At the r2SCAN + T-matrix and Boltzmann transport level, interstitial F in zinc-blende GaAs (F-43m) (charge +1, no free-carrier scattering, 1e20 defects/cm³) (remark: this method missed its lab check on dopants that give free carriers; the defect's scattering is probably a little low; rough, as an atom is too loosely held to be harmonic; its structure depends on the supercell's size) shows a lattice thermal conductivity at 300 K with a boundary scattering length of 20 nm of 5.74 W/(m·K), a lattice thermal conductivity at 300 K with a boundary scattering length of 100 nm of 11.0 W/(m·K) and a lattice thermal conductivity at 300 K with a boundary scattering length of 1000 nm of 17.6 W/(m·K).
At the r2SCAN + T-matrix and Boltzmann transport level, interstitial P in zinc-blende GeSi (F-43m) (ordered model, charge -1, no free-carrier scattering, 1e20 defects/cm³) (remark: this method missed its lab check on dopants that give free carriers; the real, disordered material conducts heat much less well) shows a lattice thermal conductivity κ_L at 300 K with the defect modeled as a massless force-constant perturbation of 30.7 W/(m·K).
At the HSE06 (partly with r2SCAN force constants) + T-matrix and Boltzmann transport level, a substitutional P impurity at the Zn site in ZnTe (zinc telluride) (defects of charge +1, ignoring scattering from mobile carriers) (remark: the same calculation in r2SCAN missed its lab check on dopants that give free carriers; the defect's scattering is probably a little low; from a small supercell, whose images affect the defect strongly) shows a phonon thermal conductivity at 300 K and a defect density of 1 × 10¹⁷ cm⁻³ of 17.6 W/(m·K), a lattice component of the thermal conductivity at 300 K with 1 × 10¹⁸ defects per cm³ of 15.7 W/(m·K), a lattice thermal conductivity κ_l (300 K, 1e19 defects/cm³) of 11.4 W/(m·K), a k_ph (300 K, defect conc. 1e20 cm⁻³) of 6.20 W/(m·K) and a lattice thermal conductivity κ_L (300 K, 1e21 defects/cm³) of 2.17 W/(m·K).
At the r2SCAN + T-matrix and Boltzmann transport level, a substitutional C impurity at the Al site in α-Al2O3 (q = -1, defect density 1×10²⁰ cm⁻³, without phonon-carrier scattering, orientational average) (remark: this method missed its lab check on dopants that give free carriers; the defect's scattering is probably a little low) shows a lattice thermal conductivity at 300 K with a boundary scattering length of 20 nm of 10.6 W/(m·K), a lattice thermal conductivity at 300 K with a boundary scattering length of 100 nm of 16.8 W/(m·K) and a lattice thermal conductivity at 300 K with a boundary scattering length of 1000 nm of 24.8 W/(m·K).
At the r2SCAN + T-matrix and Boltzmann transport level, Zn at an interstitial site in beta-N4Si3 (isotropic average, with 1e20 neutral defects per cm³) (remark: this method missed its lab check; this method makes the pure crystal's conductivity far too high; rough, as an atom is too loosely held to be harmonic) shows a lattice thermal conductivity κ_L at 300 K with the defect modeled as a massless force-constant perturbation of 128 W/(m·K).
At the HSE06 (partly with r2SCAN force constants) + T-matrix and Boltzmann transport level, a substitutional Ti impurity at the In site in InN (indium nitride) (q = +1, w/o free-carrier scattering, directional avg.) (remark: the same calculation in r2SCAN missed its lab check on dopants that give free carriers; the defect's scattering is probably a little low; from a small supercell, whose images affect the defect strongly) shows a phonon thermal conductivity at 300 K and a defect density of 1 × 10¹⁷ cm⁻³ of 132 W/(m·K), a lattice component of the thermal conductivity at 300 K with 1 × 10¹⁸ defects per cm³ of 130 W/(m·K), a lattice thermal conductivity κ_l (300 K, 1e19 defects/cm³) of 114 W/(m·K), a k_ph (300 K, defect conc. 1e20 cm⁻³) of 74.9 W/(m·K) and a lattice thermal conductivity κ_L (300 K, 1e21 defects/cm³) of 32.8 W/(m·K).
At the HSE06 (partly with r2SCAN force constants) + T-matrix and Boltzmann transport level, a substitutional Bi impurity at the As site in InAs (indium arsenide) (defect conc. 1E20/cm³, charge 0) (remark: the same calculation in r2SCAN missed its lab check) shows a lattice thermal conductivity at 300 K with a boundary scattering length of 20 nm of 2.87 W/(m·K), a lattice thermal conductivity at 300 K with a boundary scattering length of 100 nm of 5.57 W/(m·K) and a lattice thermal conductivity at 300 K with a boundary scattering length of 1000 nm of 9.83 W/(m·K).
At the PBEsol (partly with r2SCAN force constants) + T-matrix and Boltzmann transport level, a substitutional Ni impurity at the Hf site in monoclinic HfO2 (orientation-averaged, defect charge -2, spin moment 2 μ_B, neglecting scattering by free electrons and holes) (remark: the same calculation in r2SCAN missed its lab check on dopants that give free carriers; the defect's scattering is probably a little low; leaves out scattering by the defect's spin or reorientation; the host's anharmonic force constants fit less well than usual) shows a phonon thermal conductivity at 300 K and a defect density of 1 × 10¹⁷ cm⁻³ of 13.1 W/(m·K), a lattice component of the thermal conductivity at 300 K with 1 × 10¹⁸ defects per cm³ of 13.1 W/(m·K), a lattice thermal conductivity κ_l (300 K, 1e19 defects/cm³) of 12.8 W/(m·K), a k_ph (300 K, defect conc. 1e20 cm⁻³) of 10.7 W/(m·K) and a lattice thermal conductivity κ_L (300 K, 1e21 defects/cm³) of 5.71 W/(m·K).
According to HSE06 (partly with r2SCAN force constants) + T-matrix and Boltzmann transport, a substitutional Ba atom in cubic diamond (C) (defects of charge -2, ignoring scattering from mobile carriers) (remark: the same calculation in r2SCAN missed its lab check on dopants that give free carriers; rough, as it's largely extrapolated to long waves; from a small supercell, whose images affect the defect strongly) has a lattice thermal conductivity κ_L (300 K, 1e21 defects/cm³) of 92.3 W/(m·K).
At the r2SCAN + T-matrix and Boltzmann transport level, a substitutional Rh impurity at the Zn site in ZnO (zinc oxide) (defect conc. 1E20/cm³, zero charge, 3 unpaired e⁻) (remark: this method missed its lab check; leaves out scattering by the defect's spin or reorientation) shows a phonon thermal conductivity normal to the c-axis at 300 K of 29.7 W/(m·K) and a κ_ph(300 K) along c of 34.0 W/(m·K).
At the r2SCAN + T-matrix and Boltzmann transport level, Fe at an interstitial site in GaN (gallium nitride) (orientation-averaged, defect charge +2, spin moment 4 μ_B, neglecting scattering by free electrons and holes) (remark: this method missed its lab check on dopants that give free carriers; the defect's scattering is probably a little low; leaves out scattering by the defect's spin or reorientation) shows a phonon thermal conductivity at 300 K and a defect density of 1 × 10¹⁷ cm⁻³ of 240 W/(m·K), a lattice component of the thermal conductivity at 300 K with 1 × 10¹⁸ defects per cm³ of 232 W/(m·K), a lattice thermal conductivity κ_l (300 K, 1e19 defects/cm³) of 186 W/(m·K), a k_ph (300 K, defect conc. 1e20 cm⁻³) of 90.6 W/(m·K) and a lattice thermal conductivity κ_L (300 K, 1e21 defects/cm³) of 32.6 W/(m·K).
According to HSE06 (partly with r2SCAN force constants) + T-matrix and Boltzmann transport, Pb on Zn's site in ZnInGaO4 (R3m) (ordered model, charge +2, no free-carrier scattering, 1e20 defects/cm³) (remark: the same calculation in r2SCAN missed its lab check on dopants that give free carriers; the defect's scattering is probably a little low; the real, disordered material conducts heat much less well) has a phonon thermal conductivity normal to the c-axis at 300 K of 18.8 W/(m·K) and a κ_ph(300 K) along c of 13.4 W/(m·K).
According to PBEsol (partly with r2SCAN force constants) + T-matrix and Boltzmann transport, a substitutional As impurity at the O site in rutile O2Sn (charge state +3, off-site As (interstitial–vacancy-like), free-carrier scattering neglected, defect concentration 1×10²⁰ cm⁻³, directionally averaged) (remark: the same calculation in r2SCAN missed its lab check on dopants that give free carriers; the defect's scattering is probably a little low) has a lattice thermal conductivity at 300 K with defect scattering from force-constant changes only of 18.2 W/(m·K).
At the PBEsol (partly with r2SCAN force constants) + T-matrix and Boltzmann transport level, a substitutional Si impurity at the Zn site in ZnSe (zinc selenide) (1E20 defects/cc, defect charge +2, free-carrier scattering off) (remark: the same calculation in r2SCAN missed its lab check on dopants that give free carriers; the defect's scattering is probably a little low) shows a lattice thermal conductivity at 300 K with a boundary scattering length of 20 nm of 3.12 W/(m·K), a lattice thermal conductivity at 300 K with a boundary scattering length of 100 nm of 5.97 W/(m·K) and a lattice thermal conductivity at 300 K with a boundary scattering length of 1000 nm of 10.6 W/(m·K).
According to r2SCAN + T-matrix and Boltzmann transport, interstitial W in cubic BAs (F-43m) (neutral, 1e20 defects/cm³) (remark: this method missed its lab check; rough, as a distortion around the defect is nearly unstable) has a lattice thermal conductivity κ_L at 300 K with the defect modeled as a massless force-constant perturbation of 89.6 W/(m·K).
At the r2SCAN + T-matrix and Boltzmann transport level, a substitutional Sn impurity at the C site in 3C-CSi (F-43m, cubic) (defect charge +2, spin moment 2 μ_B, phonon-electron scattering not included) (remark: this method missed its lab check on dopants that give free carriers; the defect's scattering is probably a little low; leaves out scattering by the defect's spin or reorientation; may not be converged in the phonon mesh; rough, as it's largely extrapolated to long waves; rough, as its electronic state depends on the k-points) shows a lattice thermal conductivity κ_L (300 K, 1e21 defects/cm³) of 47.1 W/(m·K).
At the r2SCAN + T-matrix and Boltzmann transport level, a substitutional Sr impurity at the Ga site in monoclinic Ga2O3 (defect of charge -1 on the octahedral gallium site, ignoring scattering by free electrons and holes, mean over crystal directions) (remark: this method missed its lab check on dopants that give free carriers; the defect's scattering is probably a little low) shows a phonon thermal conductivity at 300 K and a defect density of 1 × 10¹⁷ cm⁻³ of 18.7 W/(m·K), a lattice component of the thermal conductivity at 300 K with 1 × 10¹⁸ defects per cm³ of 18.6 W/(m·K), a lattice thermal conductivity κ_l (300 K, 1e19 defects/cm³) of 17.8 W/(m·K), a k_ph (300 K, defect conc. 1e20 cm⁻³) of 14.0 W/(m·K) and a lattice thermal conductivity κ_L (300 K, 1e21 defects/cm³) of 7.32 W/(m·K).
At the PBEsol (partly with r2SCAN force constants) + T-matrix and Boltzmann transport level, a substitutional La impurity at the B site in BN (F-43m, cubic) (1E20 defects/cc, defect charge +2, free-carrier scattering off) (remark: the same calculation in r2SCAN missed its lab check on dopants that give free carriers; from a small supercell, whose images affect the defect strongly) shows a lattice thermal conductivity at 300 K with defect scattering from the mass difference only of 330 W/(m·K).
According to HSE06 (partly with r2SCAN force constants) + T-matrix and Boltzmann transport, Fe at an interstitial site in monoclinic O2Zr (P2_1/c, monoclinic) (orientation-averaged, defect charge +3, spin moment 3 μ_B, neglecting scattering by free electrons and holes) (remark: the same calculation in r2SCAN missed its lab check on dopants that give free carriers; the defect's scattering is probably a little low; leaves out scattering by the defect's spin or reorientation; the host's anharmonic force constants fit less well than usual) has a phonon thermal conductivity at 300 K and a defect density of 1 × 10¹⁷ cm⁻³ of 10.6 W/(m·K), a lattice component of the thermal conductivity at 300 K with 1 × 10¹⁸ defects per cm³ of 10.6 W/(m·K), a lattice thermal conductivity κ_l (300 K, 1e19 defects/cm³) of 10.4 W/(m·K), a k_ph (300 K, defect conc. 1e20 cm⁻³) of 8.74 W/(m·K) and a lattice thermal conductivity κ_L (300 K, 1e21 defects/cm³) of 4.83 W/(m·K).
According to r2SCAN + T-matrix and Boltzmann transport, Au at an interstitial site in InP (indium phosphide) (1E20 defects/cc, defect charge +1, free-carrier scattering off) (remark: this method missed its lab check on dopants that give free carriers; the defect's scattering is probably a little low) has a lattice thermal conductivity κ_L at 300 K with the defect modeled as a massless force-constant perturbation of 20.4 W/(m·K).
At the r2SCAN + T-matrix and Boltzmann transport level, a substitutional B impurity at the O site in bromellite (BeO) (1E20 defects/cc, defect charge -3, free-carrier scattering off) (remark: this method missed its lab check on dopants that give free carriers; the defect's scattering is probably a little low) shows a phonon thermal conductivity normal to the c-axis at 300 K of 137 W/(m·K) and a κ_ph(300 K) along c of 135 W/(m·K).
According to r2SCAN + T-matrix and Boltzmann transport, a substitutional Ir atom in Ge (1E20 defects/cc, defect charge -1, free-carrier scattering off) (remark: this method missed its lab check on dopants that give free carriers; rough, as its electronic state depends on the k-points) has a lattice thermal conductivity at 300 K with a boundary scattering length of 20 nm of 6.20 W/(m·K), a lattice thermal conductivity at 300 K with a boundary scattering length of 100 nm of 10.7 W/(m·K) and a lattice thermal conductivity at 300 K with a boundary scattering length of 1000 nm of 14.2 W/(m·K).
According to HSE06 (partly with r2SCAN force constants) + T-matrix and Boltzmann transport, a substitutional Zr impurity at the Mg site in MgO (magnesium oxide) (q = +1, S = 1/2, no scattering by free electrons or holes) (remark: the same calculation in r2SCAN missed its lab check on dopants that give free carriers; the defect's scattering is probably a little low; leaves out scattering by the defect's spin or reorientation) has a phonon thermal conductivity at 300 K and a defect density of 1 × 10¹⁷ cm⁻³ of 54.8 W/(m·K), a lattice component of the thermal conductivity at 300 K with 1 × 10¹⁸ defects per cm³ of 54.6 W/(m·K), a lattice thermal conductivity κ_l (300 K, 1e19 defects/cm³) of 52.1 W/(m·K), a k_ph (300 K, defect conc. 1e20 cm⁻³) of 39.9 W/(m·K) and a lattice thermal conductivity κ_L (300 K, 1e21 defects/cm³) of 18.7 W/(m·K).
At the r2SCAN + T-matrix and Boltzmann transport level, Co at an interstitial site in AlN (aluminum nitride) (orientation-averaged, defect charge +1, spin moment 2 μ_B, concentration 1·10²⁰ cm⁻³, neglecting scattering by free electrons and holes) (remark: this method missed its lab check on dopants that give free carriers; the defect's scattering is probably a little low; leaves out scattering by the defect's spin or reorientation) shows a lattice thermal conductivity κ_L at 300 K with the defect modeled as a massless force-constant perturbation of 237 W/(m·K).